Computed values

Within RPBE ΔSCF on r2SCAN+rVV10 geometries, a surface Ru atom (bonded to H and 9 Ru; 1.2 Å below the adsorbate-free surface's top heavy atom) beside intact adsorbed C2H6 on O(2×2)/Ru(0001) surface with hcp-site O at 1/4 ML coverage (adsorbed at a surface density of 0.99 × 10¹⁴ per cm²) is found to have a BE(Ru 3d5/2) relative to the Fermi edge with single-line experimental calibration of 279.58 eV and a Ru 3d5/2 chemical shift referenced to the substrate's own Ru 3d5/2 line of -0.41 eV.